{"compound": "La4PtSe2S", "space_group": "P2/m", "method": "r2SCAN+rVV10", "minimum La–Pt interatomic distance [Å]": 2.90, "minimum La–S interatomic distance [Å]": 2.95, "minimum La–Se interatomic distance [Å]": 3.05}
{"compound": "Cs2BaHgSb2", "space_group": "Pmc21", "method": "r2SCAN+rVV10", "minimum Hg–Sb interatomic distance [Å]": 2.85, "minimum Ba–Sb interatomic distance [Å]": 3.57, "minimum Cs–Sb interatomic distance [Å]": 3.63}
{"compound": "Na2SrPuF8", "space_group": "I-4m2", "method": "r2SCAN meta-GGA", "minimum Pu–F interatomic distance [Å]": 2.27, "minimum Na–F interatomic distance [Å]": 2.44, "minimum Sr–F interatomic distance [Å]": 2.46}
{"compound": "CuRhSe4", "space_group": "C2/m", "method": "r2SCAN meta-GGA", "minimum Cu–Se interatomic distance [Å]": 2.33, "minimum Rh–Se interatomic distance [Å]": 2.44}
{"compound": "Sc2PtGa2", "space_group": "P4/mbm", "method": "r2SCAN meta-GGA", "NN Ga–Ga separation [Å]": 2.49, "minimum Pt–Ga interatomic distance [Å]": 2.59, "minimum Sc–Ga interatomic distance [Å]": 2.73}
{"compound": "AgMnS2", "space_group": "C2/m", "method": "r2SCAN meta-GGA", "minimum Mn–S interatomic distance [Å]": 2.36, "minimum Ag–S interatomic distance [Å]": 2.37}
{"compound": "Cs2CuHgF6", "space_group": "I4/mmm", "method": "r2SCAN+U", "minimum Cu–F interatomic distance [Å]": 1.91, "minimum Hg–F interatomic distance [Å]": 2.08, "minimum Cs–F interatomic distance [Å]": 3.12}
{"compound": "Al11S16", "space_group": "P-4m2", "method": "r2SCAN meta-GGA", "minimum Al–S interatomic distance [Å]": 2.25}
{"compound": "C14H26CdN2O14S2", "space_group": "P-1", "method": "r2SCAN+rVV10", "minimum H–O interatomic distance [Å]": 0.98, "minimum H–C interatomic distance [Å]": 1.08, "minimum N–C interatomic distance [Å]": 1.29, "NN C–C separation [Å]": 1.39, "minimum O–S interatomic distance [Å]": 1.45, "minimum Cd–O interatomic distance [Å]": 2.26}
{"compound": "KNbO(SeO3)2", "space_group": "Cmc21", "method": "r2SCAN+rVV10", "minimum Se–O interatomic distance [Å]": 1.64, "minimum Nb–O interatomic distance [Å]": 1.82, "minimum K–O interatomic distance [Å]": 2.63}
{"compound": "TaW", "space_group": "P-1", "method": "r2SCAN meta-GGA", "NN W–W separation [Å]": 2.72, "minimum Ta–W interatomic distance [Å]": 2.74}
{"compound": "Hf6FeZn2", "space_group": "P-62m", "method": "r2SCAN meta-GGA", "minimum Hf–Fe interatomic distance [Å]": 2.56, "minimum Hf–Zn interatomic distance [Å]": 2.90}
{"compound": "Bi3O4Cl", "space_group": "P4/mmm", "method": "r2SCAN meta-GGA", "minimum Bi–O interatomic distance [Å]": 2.24, "minimum Bi–Cl interatomic distance [Å]": 3.41}
{"compound": "NaCu2VSe4", "space_group": "P-42m", "method": "r2SCAN+rVV10", "minimum V–Se interatomic distance [Å]": 2.33, "minimum Cu–Se interatomic distance [Å]": 2.38, "minimum Na–Se interatomic distance [Å]": 2.86}
{"compound": "InGaBr4", "space_group": "P2/c", "method": "r2SCAN+rVV10", "minimum Ga–Br interatomic distance [Å]": 2.33, "minimum In–Br interatomic distance [Å]": 3.21}
{"compound": "Ag2FeBr4", "space_group": "I-42m", "method": "r2SCAN+U+rVV10", "minimum Fe–Br interatomic distance [Å]": 2.47, "minimum Ag–Br interatomic distance [Å]": 2.68}